{"compound": "scheelite-type PbWO4", "space_group": "I41/a", "method": "PBE0@PBE", "calculated Eg [eV]": 5.04, "experimental value": "band gap = 3.9 eV (scheelite)"}
{"compound": "ZrMoTe4", "space_group": "P2_1/m", "system": "neutral Te vacancy (V_Te) (site 1 of 4), 24 atoms per supercell, pure elements as reference", "method": "r²SCAN+rVV10", "formation energy E_f [eV]": 3.34}
{"compound": "Sn7Si", "space_group": "P3m1", "method": "DFT (r2SCAN)", "calculated HOMO-LUMO energy gap ΔEHL [eV]": 0.000}
{"compound": "rutile hafnium oxide", "system": "(001) surface, 9.6 Å thick film", "method": "DFT-PBEsol", "valence band maximum below the vacuum level [eV]": 6.08}
{"compound": "Rb2LiInCl6", "space_group": "Fm-3m", "method": "r²SCAN+D3(BJ)", "volume per atom [Å³ per atom]": 25.6}
{"compound": "B2 ScRu", "space_group": "Pm-3m", "system": "(110) surface, 6.7 Å thick film", "method": "DFT-PBEsol", "average nearest-neighbor distance [Å]": 2.700, "film thickness measured between the outermost atomic centers [Å]": 4.452, "min. internuclear distance [Å]": 2.668}
{"compound": "LiYAlSi2", "space_group": "Imm2", "system": "(100) surface, 8.1 Å thick film", "method": "DFT-PBEsol", "remark": "doubtful", "N(E) within ~0.2 eV of EF [states/eV per atom]": 0.316}
{"compound": "NbGe2 (niobium digermanide)", "space_group": "I4/mmm", "system": "(001) surface, 12.7 Å thick film", "method": "DFT-PBEsol", "N(E) within ~0.2 eV of EF [states/eV per atom]": 0.342}
{"compound": "ordered LiTa0.5Nb0.5O3", "space_group": "R-3", "system": "(11-20) surface, 7.7 Å thick film", "method": "DFT-PBEsol", "calculated direct band gap [eV]": 2.781}
{"compound": "LiSbSe2", "space_group": "P4/nmm", "method": "MACE-MPA-0+D3(BJ) (machine-learned potential)", "volume per atom [Å³ per atom]": 23.5}
{"compound": "ZrSeTe", "space_group": "P3m1", "system": "sheet, 3 layers", "method": "DFT-PBEsol", "remark": "doubtful", "work function φ [eV]": 5.09}
{"compound": "ordered PbS0.25Se0.75", "space_group": "P4/mmm", "system": "(110) surface, 12.1 Å thick film", "method": "DFT-PBE", "remark": "doubtful: the k-points may have missed a band edge, or a crossing of bands", "calculated Eg [eV]": 1.14}